Simulation summary

compound	space group	system	theory	remark	lowest optical phonon at the zone centre (negative if imaginary) [cm⁻¹]
cadmium bromide	-	two-dimensional (2D) nanosheet	PBEsol	-	75.02
tetragonal CsO2	I4/mmm	at 6 GPa	MACE-MPA-0 (machine-learned potential)	-	154.6
carbon	Fd-3m	(001) biaxial strain, ε = +3%	AIREBO (force field)	-	1448
Ni5Cu3Al4	P3m1	-	SevenNet-0 (machine-learned potential)	-	59.96
NaKTaNbO6	R3	-	SevenNet-l3i5 (machine-learned potential)	doubtful	39.23
LiPdGa2	Fm-3m	-	r²SCAN	-	143.4
magnesium silicide	Fm-3m	-	PET-OMAD-S (machine-learned potential)	-	256.0
InGaSSe	-	sheet	PBEsol	-	47.53
CdZnTe2	P3m1	external pressure of 6 GPa	PBEsol	-	18.11
CaMgZn4As4	P2/m	-3.6% biaxial strain parallel to (001), zero out-of-plane strain	PET-OMAD-S (machine-learned potential)	-	67.31
ZrNiSi2	P4/mmm	-	WC	-	-77.04
InAlAsSb	Pmm2	-	PET-MAD-S 1.6 (machine-learned potential)	-	59.46
Mg2SSe	Pmn21	-	PET-MAD-S 1.6 (machine-learned potential)	-	69.04
BiGaPSb	Pmm2	-	PBEsol	-	42.45
body-centered tetragonal zinc oxide	-	external pressure of 3 GPa	LDA	-	-27.45
Ti2NBr	P-6m2	+2% biaxial strain parallel to (0001), zero out-of-plane strain	PET-OMat-S (machine-learned potential)	-	159.6
Zr3NbO8	Pmm2	-	SevenNet-0 (machine-learned potential)	-	92.07
Fe6PdNi	P4/mmm	-	EAM (force field)	doubtful: it relaxed to a cell whose proportions differ from the given one's by over 8%	104.0
InGaSe2	R3m	-	MACE-MPA-0+D3(BJ) (machine-learned potential)	-	51.69
GeSc4Te7	P-3m1	-	LDA	-	17.14
InGaPAs	R3m	-1.5% biaxial strain in the (0001) plane	GFN1-xTB (tight binding)	-	31.68
Sn2ZnTe3	P-3m1	-	SevenNet-0 (machine-learned potential)	-	-39.15
B1 germanium carbide	-	+3% biaxial strain parallel to (001), zero out-of-plane strain	r²SCAN	doubtful	-202.8
ZrTi3Si4	Pm	-	PET-MAD-S 1.6 (machine-learned potential)	-	156.5
bismuth antimonate	Cmmm	external pressure of 4 GPa	SevenNet-l3i5+D3(BJ) (machine-learned potential)	-	47.73
hexagonal mercuric oxide	-	(0001) biaxial strain, ε = -1.5%	LDA	-	37.78
PbSn4Se5	I4/mmm	-	PBE	-	-41.07
Al3AsSb2	Imm2	-	PET-MAD-S 1.6 (machine-learned potential)	-	67.73
Rb3As5O9	P31m	-	MACE-MPA-0 (machine-learned potential)	-	13.44
MgScAlO4	R3m	external pressure of 8 GPa	PBEsol	-	141.6
Hf2Nb3N5	R-3m	-	PET-OMat-S (machine-learned potential)	-	74.01
Mg2Bi	P6/mmm	-	PBE	-	-100.9